First-principles data

Calculations on CH3CHO adsorbed on Si-terminated IrSi(011) (axes b < a < c) with detailed balance with unit sticking on rev-vdW-DF2 (remark: this method missed its lab check on binding energies) yield a log10 of the rate constant for desorption in s⁻¹ at 200 °C of 1.3, a log10 of the rate constant for desorption in s⁻¹ at 300 °C of 4.2 and a log10 of the rate constant for desorption in s⁻¹ at 400 °C of 6.3.
With detailed balance with unit sticking on rev-vdW-DF2, we obtain for SiBr2I2* on Si-terminated TiSi2(021) (C49 phase, cell with a < c < b) (remark: this method missed its lab check on binding energies; some starts fell apart, so it may be short-lived) a log10 of the rate constant for desorption in s⁻¹ at 200 °C of 12.2, a log10 of the rate constant for desorption in s⁻¹ at 300 °C of 13.1 and a log10 of the rate constant for desorption in s⁻¹ at 400 °C of 13.6.
With detailed balance with unit sticking on rev-vdW-DF2, we obtain for IrF3 on the (211) surface of iridium (remark: this method missed its lab check on binding energies; some starts fell apart, so it may be short-lived) a log10 of the rate constant for desorption in s⁻¹ at 200 °C of -29.6, a log10 of the rate constant for desorption in s⁻¹ at 300 °C of -21.3 and a log10 of the rate constant for desorption in s⁻¹ at 400 °C of -15.5.
Calculations on Al(N(CH3)2)2F adsorbed on the Al-terminated RuAl(100) surface with detailed balance with unit sticking on rev-vdW-DF2 (remark: this method missed its lab check on binding energies) yield a log10 of the rate constant for desorption in s⁻¹ at 200 °C of -15.4, a log10 of the rate constant for desorption in s⁻¹ at 300 °C of -9.2 and a log10 of the rate constant for desorption in s⁻¹ at 400 °C of -4.8.
With detailed balance with unit sticking on r2SCAN+rVV10//rev-vdW-DF2, we obtain for CH3Cl on the (0001) surface of ruthenium (remark: the same calculation in rev-vdW-DF2 missed its lab check on binding energies) a log10 of the rate constant for desorption in s⁻¹ at 200 °C of 7.2, a log10 of the rate constant for desorption in s⁻¹ at 300 °C of 8.5 and a log10 of the rate constant for desorption in s⁻¹ at 400 °C of 9.4.
With detailed balance with unit sticking on rev-vdW-DF2, we obtain for CH3N(CH3)CH2C(CH3)O on δ-Ni2Si(100), Ni-terminated, in the b < a < c axis setting (remark: this method missed its lab check on binding energies) a log10 of the rate constant for desorption in s⁻¹ at 200 °C of -0.7, a log10 of the rate constant for desorption in s⁻¹ at 300 °C of 2.9 and a log10 of the rate constant for desorption in s⁻¹ at 400 °C of 5.3.
With detailed balance with unit sticking on RPBE//rev-vdW-DF2, we obtain for the Rh(acetylacetonate)(CO)2 adsorbate on the Rh(211) slab (acac: acetylacetonate) (remark: the same calculation in rev-vdW-DF2 missed its lab check on binding energies; some starts fell apart, so it may be short-lived) a log10 of the rate constant for desorption in s⁻¹ at 200 °C of 0.3, a log10 of the rate constant for desorption in s⁻¹ at 300 °C of 3.4 and a log10 of the rate constant for desorption in s⁻¹ at 400 °C of 5.6.
Calculations on (CH3)3CNH2 on the (111) surface of copper with detailed balance with unit sticking on r2SCAN+rVV10//rev-vdW-DF2 (remark: the same calculation in rev-vdW-DF2 missed its lab check on binding energies) yield a log10 of the rate constant for desorption in s⁻¹ at 200 °C of 5.8, a log10 of the rate constant for desorption in s⁻¹ at 300 °C of 7.7 and a log10 of the rate constant for desorption in s⁻¹ at 400 °C of 9.0.